Computed values

We ran r2SCAN+rVV10 on MoF6 adsorbed on bare Pt(111) (1.07 nm² cell) (remark: a structure isn't fully relaxed) and found that its nearest-neighbour distance from the molecule's F to surface Pt is 2.62 Å and its Bader charge of the adsorbate is -0.39 e.